Within r2SCAN+rVV10, an I atom (bonded to Hf; one of 4 alike) of gaseous hafnium tetraiodide (HfI4) (single molecule in vacuum) is found to have a d_I-Hf of 2.66 angstrom.
An I atom (bonded to Hf, and to Mo of the surface) of intact adsorbed HfI4 on Mo(110)-(2×1) with 0.5 ML of O in threefold hollow sites (adsorbate coverage of 0.89 per nm²) was studied in r2SCAN+rVV10, where its d_I-Hf equals 2.89 angstrom, its distance from adsorbate I to the bonded surface Mo atom equals 2.88 angstrom and its perpendicular height above the outermost heavy atom of the adsorbate-free substrate equals 1.7 angstrom.
An I atom (bonded to Hf, and to 2 Ir of the surface; one of 2 alike) of intact adsorbed HfI4 on (2×2) phase of fcc-site O on Ir(111) at 1/4 ML coverage (adsorbate coverage of 0.98 per nm²) was studied in r2SCAN+rVV10 (remark: partly dissociated, with a bond stretched by over 18%; at best metastable, as a reacted form is lower; a bond of the surface opens), where its d_I-Hf equals 2.97 angstrom, its shortest I–Ir bond length to the surface equals 2.80 angstrom, its d_max(I–Ir) to the surface equals 2.83 angstrom and its perpendicular height above the outermost heavy atom of the adsorbate-free substrate equals 1.4 angstrom.
An I atom (bonded to Hf, and to 3 W of the surface; one of 2 alike) of intact adsorbed HfI4 on adsorbate-free W(110) (adsorbate coverage of 0.88 per nm²) was studied in r2SCAN+rVV10 (remark: partly dissociated, with a bond stretched by over 18%), where its d_I-Hf equals 3.20 angstrom, its shortest I–W bond length to the surface equals 2.89 angstrom, its d_max(I–W) to the surface equals 2.94 angstrom and its perpendicular height above the outermost heavy atom of the adsorbate-free substrate equals 2.4 angstrom.